Computed values

Formula & Method & Shortest bond from adsorbate C to surface Rh [Å] & C-H bond length within the adsorbate [Å] & C-O bond length within the adsorbate [Å] & O-H bond length within the adsorbate [Å] \\
\hline
CHOH adsorbed on the Rh (100) facet & rev-vdW-DF2 & 2.06 & 1.10 & 1.35 & 0.99 \\